DFT results

Sn2Ge2TeSe3, sheet / MACE-MPA-0 (machine-learned potential) / energy of mixing from SnGeSe2 and SnGeTe2 as such sheets: 23.42 meV/atom